Calculated properties

Calculations on ScLiCl3 (P-1) with r²SCAN yield a spin polarisation of a current along its best direction of 0.0 %, a largest altermagnetic splitting of 0.00 eV, a mean altermagnetic splitting of 0.000 eV and a lead of the best altermagnetic order over the best other of -36.6 meV per magnetic atom.

With GGA-PBE, we obtain for NbTaB2 (Pmmn) a formation energy of -0.8 eV/atom.

Calculations on VTiF6 (P-31c) with GGA-PBE yield a largest atomic moment of 1.88 μB, a magnetisation of 0.33 T and a lead of parallel spins over the best other order of 17 meV per magnetic atom.

Calculations on Cs2PbSnTe4 (I-42m) with HSE yield a computed least direct gap of 1.85 eV.

With r²SCAN, we obtain for Ga3ZnNd4 (Im-3m) a bulk modulus of 62 GPa.

With GGA-PBE, we obtain for CeB3N4 (P-62c) a net magnetic moment of 0.0 μB/atom.

Calculations on CaSr (Fd-3m) with r²SCAN yield a density of 2.14 g/cm³, an energy above competing phases of 28 meV/atom, a cohesive energy of 1.91 eV/atom and a states at Fermi level of 0.89 per eV per atom.

Calculations on FeK2Cl6 (Fm-3m) with GGA-PBE yield a net magnetic moment of 0.4 μB/atom.

Calculations on RuNb2B2 (P4/mnc) with GGA-PBE yield a net magnetic moment of 0.0 μB/atom.

Calculations on SrRu2O6 (P-31m) with constrained RPA (on PBEsol's bands without spin) yield a repulsion U in the frontier d bands by constrained RPA of 2.8 eV, a Hund's coupling J in the frontier d bands by constrained RPA of 0.23 eV, a ratio U/W of the frontier d bands by constrained RPA of 1.24 and a ratio of the cost of moving an electron between two ions to its orbitals' spread by hopping of 1.48.

With r²SCAN+rVV10, we obtain for 1T-hafnium ditelluride (P-3m1) a bulk modulus of 28 GPa.

Calculations on FeNb (Pm-3m) with r²SCAN yield a formation energy of 0.1 eV/atom.

With r²SCANh, we obtain for CsTeO2F (Cm) a net magnetic moment of 0.0 μB/atom.

Calculations on CaZnF4 (I41/a) with HSE yield a formation energy of -3.3 eV/atom.

Calculations on cubic silver niobium oxide with r²SCAN+rVV10 yield a density of 6.70 g/cm³, an energy above competing phases of 33 meV/atom and a cohesive energy of 5.79 eV/atom. In experiments on AgNbO3 (phase not stated), the density is 6.8 g/cm³ (theoretical (X-ray) density).

Calculations on AlCs3ICl5 (F-43m) with GGA-PBE yield a density of 3.03 g/cm³, an energy above competing phases of 54 meV/atom and a cohesive energy of 3.18 eV/atom.

Calculations on MoCeBa2O6 (I4/m) with a test of r²SCAN+U's magnetic order (no splitting calculated) yield a mean altermagnetic splitting in HSE06 of 0.000 eV.

With r²SCAN, we obtain for KVF3 (potassium vanadium trifluoride) (P63/mmc) a net magnetic moment of 0.0 μB/atom.

Calculations on RbSbO2 (C2/c) with HSE yield a computed band gap of 3.3 eV.

With PBEsol, quasi-harmonic to first order, we obtain for Cu2TiGa (Fm-3m) a mean linear thermal expansion at 300 K by PBEsol of 13.3 10⁻⁶/K, a mean linear thermal expansion from 300 to 1000 K by PBEsol of 13.9 10⁻⁶/K and a mean Grüneisen parameter at 300 K by PBEsol of 1.97.

With r²SCANh, we obtain for HfW2O8 (hafnium tungstate) (C2/c) a net magnetic moment of 0.0 μB/atom.

Calculations on TcTiMn2O6 (R3) with r²SCAN yield a density of 5.36 g/cm³, an energy above competing phases of 10 meV/atom and a cohesive energy of 5.75 eV/atom.

Calculations on Li4Ga3H16B (Cm) with r²SCAN yield a volume of 11 Å³/atom.

With r²SCAN, we obtain for Ni7V2Ti (C2/m) a volume of 11 Å³/atom.

Calculations on Cu5Sc3Y2Ge5 (R3m) with r²SCAN yield an energy above competing phases of 34 meV/atom and a cohesive energy of 4.64 eV/atom.

Calculations on OsTaSb (F-43m) with HSE yield a computed band gap of 1.2 eV.

With r²SCAN, we obtain for Al4YLu3O12 (Pm) a volume of 10 Å³/atom.

With HSEsol, we obtain for TlRb2Sb3 (R3m) a formation energy of -0.3 eV/atom.

With r²SCAN, we obtain for Be4Rh3 (I4/mmm) a density of 7.99 g/cm³, an energy above competing phases of 54 meV/atom, a cohesive energy of 5.09 eV/atom and a states at Fermi level of 0.39 per eV per atom.

Calculations on As2O3 (Pc) with r²SCAN+D4 yield a formation energy of -1.3 eV/atom. Measurements on As2O3 (phase not stated) find a formation enthalpy of -157 kcal/mol (298 K).

Calculations on Ag2SiP2 (I-42d) with r²SCAN yield a net magnetic moment of 0.0 μB/atom.

Calculations on Ca2Pd6Cd11 (R-3m) with r²SCAN yield a formation energy of -0.4 eV/atom.